Relaxed structures from a DFT study of Bi on Ge's site next to P on Ge's site in Ge (Fd-3m); at the measured lattice

They can include metastable forms, forms that only their symmetry keeps from distorting, and reference structures, such as a clean host or a free molecule. Many lattices were held, and may come from another functional. Learned potentials proposed many of the starting structures, and made any amorphous part.

A supercell with the defect (1 Bi, 214 Ge and 1 P atoms), relaxed in r2SCAN:
216
Lattice="-16.9712 0.0001 0 -0.0001 16.9732 0 0 0 -16.9735" pbc="T T T"
Ge -16.264 0.715 -16.272
Ge -10.606 0.709 -16.267
Ge -4.952 0.707 -16.269
Ge -13.433 3.535 -16.269
Ge -7.781 3.533 -16.26
Ge -2.124 3.546 -16.252
Ge -16.261 6.353 -16.282
Ge -10.608 6.363 -16.269
Ge -4.944 6.37 -16.26
Ge -13.422 9.195 -16.28
Ge -7.769 9.191 -16.252
Ge -2.116 9.199 -16.267
Ge -16.257 12.03 -16.285
Ge -10.6 12.023 -16.272
Ge -4.962 12.026 -16.282
Ge -13.432 14.856 -16.27
Ge -7.78 14.854 -16.269
Ge -2.12 14.865 -16.28
Ge -12.015 2.127 -14.855
Ge -6.361 2.119 -14.854
Ge -0.706 2.125 -14.854
Ge -14.845 4.951 -14.857
Ge -9.195 4.954 -14.854
Ge -12.016 7.781 -14.857
Ge -0.681 7.78 -14.875
Ge -14.817 10.631 -14.885
Ge -9.19 10.61 -14.854
Ge -3.535 10.635 -14.875
Ge -12.008 13.445 -14.86
Ge -6.364 13.442 -14.857
Ge -0.684 13.471 -14.885
Ge -14.842 16.28 -14.859
Ge -9.188 16.272 -14.855
Ge -3.534 16.272 -14.857
Ge -3.534 4.969 -14.833
Ge -6.345 7.781 -14.833
Ge -16.193 9.178 -13.508
Ge -2.137 12.094 -13.509
Ge -13.429 0.715 -13.438
Ge -7.783 0.712 -13.435
Ge -2.124 0.712 -13.438
Ge -16.26 3.534 -13.441
Ge -10.603 3.532 -13.435
Ge -4.958 3.533 -13.435
Ge -13.42 6.353 -13.44
Ge -7.781 6.357 -13.435
Ge -2.091 6.384 -13.43
Ge -10.603 9.191 -13.438
Ge -4.93 9.225 -13.43
Ge -13.418 12.03 -13.444
Ge -7.781 12.027 -13.441
Ge -16.257 14.87 -13.444
Ge -10.6 14.858 -13.438
Ge -4.963 14.867 -13.44
Ge -14.848 2.125 -12.024
Ge -9.207 2.108 -12.02
Ge -3.539 2.123 -12.023
Ge -12.014 4.942 -12.02
Ge -6.408 4.906 -12.024
Ge -0.708 4.936 -12.023
Ge -3.581 7.734 -12.003
Ge -14.827 7.78 -12.049
Ge -9.191 7.776 -12.023
Ge -12.012 10.611 -12.026
Ge -6.378 10.608 -12.023
Ge -9.19 13.439 -12.024
Ge -14.817 13.47 -12.046
Ge -3.535 13.46 -12.05
Ge -12.012 16.275 -12.026
Ge -6.373 16.273 -12.021
Ge -0.704 16.276 -12.026
Bi -0.939 10.377 -11.792
Ge -16.264 0.712 -10.606
Ge -10.613 0.701 -10.6
Ge -4.954 0.706 -10.606
Ge -13.449 3.545 -10.606
Ge -7.807 3.508 -10.6
Ge -2.133 3.533 -10.597
Ge -5.008 6.307 -10.612
Ge -16.272 6.384 -10.639
Ge -10.608 6.362 -10.606
Ge -13.435 9.199 -10.614
Ge -7.781 9.183 -10.597
Ge -10.603 12.023 -10.606
Ge -4.931 12.015 -10.64
Ge -16.193 12.094 -10.593
Ge -7.769 14.838 -10.606
Ge -13.422 14.865 -10.609
Ge -2.116 14.852 -10.614
P -2.822 8.493 -9.907
Ge -12.028 2.129 -9.194
Ge -6.371 2.113 -9.189
Ge -0.707 2.123 -9.191
Ge -9.201 4.944 -9.189
Ge -3.547 4.946 -9.183
Ge -14.868 4.969 -9.195
Ge -12.022 7.784 -9.199
Ge -6.369 7.768 -9.183
Ge -14.827 10.635 -9.194
Ge -9.191 10.608 -9.191
Ge -12.016 13.442 -9.196
Ge -6.346 13.418 -9.196
Ge -0.681 13.46 -9.194
Ge -14.845 16.272 -9.196
Ge -9.186 16.259 -9.195
Ge -3.531 16.266 -9.199
Ge -0.726 7.733 -9.147
Ge -3.581 10.589 -9.148
Ge -13.433 0.707 -7.778
Ge -7.781 0.697 -7.773
Ge -2.124 0.706 -7.776
Ge -16.267 3.533 -7.771
Ge -10.617 3.533 -7.773
Ge -4.957 3.523 -7.773
Ge -13.442 6.37 -7.785
Ge -7.791 6.358 -7.772
Ge -16.272 9.224 -7.798
Ge -10.608 9.191 -7.776
Ge -13.42 12.025 -7.767
Ge -7.781 12.02 -7.772
Ge -2.091 12.015 -7.799
Ge -4.944 14.845 -7.785
Ge -16.261 14.867 -7.767
Ge -10.608 14.854 -7.778
Ge -2.118 6.306 -7.721
Ge -5.008 9.197 -7.722
Ge -14.847 2.119 -6.368
Ge -9.193 2.121 -6.365
Ge -3.541 2.113 -6.358
Ge -6.366 4.949 -6.363
Ge -12.033 4.951 -6.365
Ge -14.868 7.781 -6.383
Ge -9.201 7.774 -6.358
Ge -3.547 7.768 -6.361
Ge -12.014 10.606 -6.357
Ge -0.708 10.608 -6.351
Ge -14.845 13.442 -6.365
Ge -9.195 13.439 -6.369
Ge -3.534 13.418 -6.384
Ge -12.018 16.269 -6.367
Ge -6.364 16.254 -6.366
Ge -0.71 16.273 -6.357
Ge -0.705 4.906 -6.32
Ge -6.408 10.609 -6.321
Ge -13.449 9.191 -4.96
Ge -2.124 14.838 -4.96
Ge -13.433 14.854 -4.95
Ge -16.267 0.711 -4.946
Ge -10.608 0.707 -4.949
Ge -4.957 0.697 -4.948
Ge -13.442 3.533 -4.948
Ge -7.78 3.534 -4.949
Ge -2.13 3.508 -4.922
Ge -16.267 6.357 -4.948
Ge -10.617 6.358 -4.948
Ge -4.957 6.358 -4.938
Ge -7.807 9.186 -4.923
Ge -2.133 9.182 -4.948
Ge -16.26 12.027 -4.948
Ge -10.603 12.02 -4.947
Ge -4.958 12.02 -4.948
Ge -7.782 14.845 -4.948
Ge -12.02 2.124 -3.538
Ge -6.365 2.121 -3.535
Ge -0.71 2.108 -3.522
Ge -3.541 4.944 -3.528
Ge -14.847 4.954 -3.534
Ge -9.194 4.95 -3.535
Ge -12.028 7.78 -3.543
Ge -6.371 7.775 -3.528
Ge -0.707 7.776 -3.538
Ge -14.848 10.61 -3.539
Ge -9.207 10.605 -3.522
Ge -3.539 10.608 -3.538
Ge -12.016 13.441 -3.542
Ge -6.361 13.44 -3.534
Ge -0.706 13.439 -3.539
Ge -14.846 16.272 -3.542
Ge -9.191 16.267 -3.538
Ge -3.535 16.259 -3.543
Ge -13.435 0.709 -2.123
Ge -7.78 0.707 -2.121
Ge -2.13 0.702 -2.116
Ge -16.267 3.532 -2.126
Ge -10.608 3.535 -2.121
Ge -4.957 3.533 -2.112
Ge -13.433 6.363 -2.121
Ge -7.781 6.359 -2.112
Ge -2.124 6.362 -2.12
Ge -16.263 9.192 -2.126
Ge -10.612 9.185 -2.116
Ge -4.954 9.191 -2.12
Ge -13.43 12.023 -2.129
Ge -7.783 12.02 -2.126
Ge -2.124 12.023 -2.126
Ge -16.264 14.858 -2.129
Ge -10.606 14.852 -2.123
Ge -4.953 14.854 -2.122
Ge -14.846 2.127 -0.713
Ge -9.191 2.124 -0.708
Ge -3.535 2.129 -0.7
Ge -0.71 4.942 -0.714
Ge -12.018 4.952 -0.71
Ge -6.364 4.951 -0.695
Ge -14.845 7.781 -0.713
Ge -9.186 7.78 -0.7
Ge -3.531 7.784 -0.707
Ge -12.012 10.611 -0.716
Ge -6.373 10.606 -0.714
Ge -0.704 10.611 -0.717
Ge -14.842 13.445 -0.721
Ge -9.188 13.441 -0.713
Ge -3.534 13.442 -0.713
Ge -12.016 16.271 -0.712
Ge -6.363 16.269 -0.71
Ge -0.704 16.275 -0.717
